First-principles data

formula; case; method; N–F distance (center to ligand) [angstrom]; F–N–F valence angle [°]
gaseous NF2⁺; singlet, cation of: nitrogen difluoride; ωB97X-D3(BJ); 1.240; 108